Al3InPAs2Sb (Amm2) was studied in r2SCAN, where its calculated density equals 5.134 g/cm³, its average nearest-neighbor distance ⟨dNN⟩ equals 2.613 Å, its unit cell dimension a equals 3.780 Å, its b equals 10.80 Å, its c-axis length equals 7.898 Å and its average bond length from In to its 6 closest atoms equals 2.824 Å. Within LAK, a neutral N vacancy in HfNbCN (R3m) (28-atom cell, from the pure elements) (remark: doubtful: it includes the strain energy of another functional's geometry) is found to have a formation energy of 2.54 eV. Within PBEsol, the (0001) facet of ordered Si0.5Sn0.5 (R-3m) (20.6 Å layer with hydrogen surface passivation) is found to have an ionization energy of 4.49 eV. Within PBE, the (010) surface of orthorhombic PtSi (Pnma) (5.4 Å film) is found to have a surface formation energy of 1.39 J m⁻².